Computed values

[SevenNet-l3i5 (machine-learned potential)] LaMnSiN [P4/nmm], neutral V_{Si} defect, 32-site supercell, all Δμ = 0 relative to the elemental phases: defect formation energy = 2.70 eV
[LDA] Mg3Pb5S7Se [Cm], neutral V_{S} defect (site 4 of 7), calculated in a cell of 48 atoms: calculated HOMO-LUMO energy gap ΔEHL = 0.000 eV
[AM05] SrCaCuGe2Si [Fmmm], neutral Ge_{i} defect, 24-site supercell, all Δμ = 0 relative to the elemental phases (remark: doubtful: it includes the strain energy of another functional's geometry): defect formation energy = 1.37 eV
[v2-sregTM] Zr4Ru [I4/m], (110) facet, 11.0 Å thick film: density of states within about 0.2 eV of the Fermi energy = 1.048 states/eV per atom
[r²SCAN+rVV10] β-ZrSi [Cmcm], Bi substituting for Si, 1 in 12: ΔE_sub = 3.00 eV
[r²SCAN+rVV10] FePdP [P4/nmm], (100) facet, 9.0 Å thick film: magnetic moment = 0.69 Bohr magnetons per atom
[vdW-DF3-opt2] Ta3MoSi2 [Fmm2]: density of states within about 0.2 eV of the Fermi energy = 0.792 states/eV per atom
[optB86b-vdW] 211 MAX phase vanadium aluminium carbide, Hf_{V} defect, 1/16 substitution: density of states within about 0.4 eV of the Fermi energy = 0.551 states/eV per atom
[TM] W2Au10ZnPd3 [Amm2]: density of states within about 0.4 eV of the Fermi energy = 0.669 states/eV per atom
[r2SCAN] VHg2Ga [P4/mmm]: volume = 17.7 Å3/atom
[TM] ZnAlSbTe [R3m], (11-20) facet, 4.3 Å thick film: conduction band minimum below the vacuum level = 3.41 eV
[HSE06] Ir5Pt [P4/mmm], (110) surface, 3.8 Å film (remark: doubtful: it includes the strain energy of another functional's geometry): surface energy per unit area = 3.07 J m-2
[HSE12s] Hf3GaC [Cmcm], neutral V_{C} defect, calculated in a cell of 30 atoms: density of states within about 0.4 eV of the Fermi energy = 0.452 states/eV per atom
[r²SCAN+D3(BJ)-ATM] TaVWSi6 [Fmm2] (remark: doubtful: it includes the strain energy of another functional's geometry): formation energy = -0.39 eV per atom
[HSE06] CaNi3CuB [P6/mmm], Mn_{Cu} defect, 1/6 substitution: density of states within about 0.4 eV of the Fermi energy = 0.253 states/eV per atom, spin polarisation near the Fermi level = -0.96 %, total magnetization of the cell = 4.616 Bohr magnetons, max. atomic spin moment ms = 4.278 Bohr magnetons
[TM] 1T-ZrTe2 [P-3m1], Pd substituting for Zr, 1 in 9 (remark: doubtful: it includes the strain energy of another functional's geometry): ΔE_sub = 2.79 eV